DFT results

r2SCAN run on Ca3(PO4)2 (tricalcium phosphate) in R-3, (0001) surface finished: ionization potential (IP) = 4.89 eV